Calculated properties

compound & space group & system & method & remark & result \\
\hline
orthorhombic CsRb3F8 & Immm & - & r2SCAN+SOC & doubtful: the average over energy may be far from the value at the Fermi level itself, and can even change the other way & average DOS within approximately ±0.4 eV of the Fermi level 0.783 states/eV per atom \\
ScSnO2 & R-3m & neutral Sc vacancy, 28-atom cell & r2SCAN+SOC & - & average DOS within approximately ±0.4 eV of the Fermi level 0.154 states/eV per atom \\
Hf3NbAl2C2 & P3m1 & - & HSE06 & - & average DOS within approximately ±0.4 eV of the Fermi level 0.247 states/eV per atom \\
BaRh3Ge2 & P6/mmm & As substituting for Ge, 1 in 12 & HSEsol & - & average DOS within approximately ±0.4 eV of the Fermi level 0.249 states/eV per atom \\
hexagonal WRh3 & P63/mmc & Mg(W), 1 of 6 replaced & r2SCAN & - & average DOS within approximately ±0.4 eV of the Fermi level 0.678 states/eV per atom \\
hexagonal Be2Hf & P6/mmm & - & HSE06 & - & average DOS within approximately ±0.4 eV of the Fermi level 0.415 states/eV per atom \\
rhombohedral PtAgBi2O6 & R3 & neutral Vac(O) (3-fold site), 30-atom supercell & HSEsol & doubtful: the average over energy may be far from the value at the Fermi level itself, and can even change the other way & average DOS within approximately ±0.4 eV of the Fermi level 0.256 states/eV per atom \\
α-Nb2C & Pnma & - & HSE06 & - & average DOS within approximately ±0.4 eV of the Fermi level 0.222 states/eV per atom \\
Sn6SiGe3 & Imm2 & - & PBEsol & - & average DOS within approximately ±0.4 eV of the Fermi level 0.138 states/eV per atom; G_VRH 25.84 GPa; modulus of elasticity (Hill average) 66.21 GPa; highest phonon frequency at q = 0 for the cell used in the calculation 321.2 cm-1; energy of mixing ΔE_mix (reference states: Sn3Si2 and Sn3Ge2, both in space group Imma) 2.757 meV atom⁻¹; Poisson's ratio (Voigt–Reuss–Hill average) 0.281 \\
orthorhombic Pd2Ni3GeSi3 & Amm2 & neutral Vac(Ge), 36-atom supercell & r2SCAN & - & average DOS within approximately ±0.4 eV of the Fermi level 0.359 states/eV per atom \\
orthorhombic ThIr2Ge2 & Cmme & In(Ge) (5-fold site), 1 of 12 replaced & HSE06 & - & average DOS within approximately ±0.4 eV of the Fermi level 0.381 states/eV per atom \\
orthorhombic SrPd2Sb & Pnma & - & OFR2 & - & average DOS within approximately ±0.4 eV of the Fermi level 0.328 states/eV per atom \\
orthorhombic Ba2CuO3 & Immm & Se(O) (next to 1 Cu), 1 of 15 replaced & TM & - & average DOS within approximately ±0.4 eV of the Fermi level 0.127 states/eV per atom \\
rhombohedral Hf4NbC5 & R-3m & - & r2SCAN & - & average DOS within approximately ±0.4 eV of the Fermi level 0.194 states/eV per atom \\
ZrNi2Si2 & I4/mmm & Ga substituting for Si, 5.56% Ga & PBEsol & - & average DOS within approximately ±0.4 eV of the Fermi level 0.616 states/eV per atom \\
TiMo3STe7 & Pm & Cl substituting for Te (site 1 of 7), 1 in 14 & LDA & - & average DOS within approximately ±0.4 eV of the Fermi level 0.496 states/eV per atom \\
trigonal Ga3N2As & P3m1 & - & SOGGA & - & average DOS within approximately ±0.4 eV of the Fermi level 0.114 states/eV per atom \\
orthorhombic TaTiRu2Ni2Pt2 & Cmmm & - & vdW-DF2 & - & average DOS within approximately ±0.4 eV of the Fermi level 0.824 states/eV per atom \\
tetragonal Zr2PtPdCu2In2 & P-4m2 & neutral Vac(In), 32-atom supercell & LDA & - & average DOS within approximately ±0.4 eV of the Fermi level 0.539 states/eV per atom \\
hexagonal Hf4GaC2Se & P-6m2 & neutral Vac(Hf) (site 1 of 2), 32-atom supercell & GAM & - & average DOS within approximately ±0.4 eV of the Fermi level 0.306 states/eV per atom \\
Ru4Rh3Co5 & P3m1 & Pt substituting for Co (site 5 of 5), 6.67% Pt & r2SCAN & - & average DOS within approximately ±0.4 eV of the Fermi level 1.030 states/eV per atom; spin polarization near the Fermi level -7.27 %; M_tot per cell 27.84 μB; maximum local spin moment 1.999 μB \\
tetragonal Ca2La2Ru & P4/mmm & neutral Ca(La), 30-atom supercell & HSE06 & - & average DOS within approximately ±0.4 eV of the Fermi level 0.729 states/eV per atom \\
trigonal Ni9HfTi8 & P31m & - & r2SCAN & - & average DOS within approximately ±0.4 eV of the Fermi level 1.088 states/eV per atom; energy of mixing ΔE_mix (reference states: NiTi and NiHf, both in space group P31m) 20.85 meV atom⁻¹ \\
γ-Ti3O5 & C2/c & - & GFN1-xTB (tight binding) & - & average DOS within approximately ±0.4 eV of the Fermi level 1.609 states/eV per atom \\
famatinite-type Cu3AsSe4 & - & Cd(Cu) (site 1 of 2), with 16.7% cadmium & LAK & doubtful: the average over energy may be far from the value at the Fermi level itself, and can even change the other way & average DOS within approximately ±0.4 eV of the Fermi level 0.297 states/eV per atom \\
cubic LaPtCu4 & F-43m & neutral Vac(Cu), 24-atom supercell & OFR2 & - & average DOS within approximately ±0.4 eV of the Fermi level 0.455 states/eV per atom \\
mullite-type Bi2Fe4O9 & - & As(Bi), 1 of 4 replaced & PBEsol & not the ground state; doubtful: the moment doesn't fit the electron count, so bands are partly filled on this k-mesh & average DOS within approximately ±0.4 eV of the Fermi level 0.416 states/eV per atom; spin polarization near the Fermi level -32.87 %; M_tot per cell 12.45 μB; maximum local spin moment 3.446 μB \\
hexagonal ScCu3Ga2 & P63/mmc & - & HSE06 & - & average DOS within approximately ±0.4 eV of the Fermi level 0.290 states/eV per atom \\
trigonal Ni2AgTe3 & P-3m1 & S(Te), 1 of 18 replaced & HSE06 & - & average DOS within approximately ±0.4 eV of the Fermi level 0.176 states/eV per atom \\
trigonal Mo2Zn9Al3 & P-3m1 & neutral Al(Mo), 42-atom supercell & PBEsol & - & average DOS within approximately ±0.4 eV of the Fermi level 0.261 states/eV per atom \\
Ti12In3Sn & Pmmm & Zn substituting for In (site 1 of 2), 1 in 6 & LDA & - & average DOS within approximately ±0.4 eV of the Fermi level 1.423 states/eV per atom \\
rhombohedral TiV2NiSi2 & R-3m & neutral Va(Ti), 24-atom supercell & HSE06 & - & average DOS within approximately ±0.4 eV of the Fermi level 0.567 states/eV per atom \\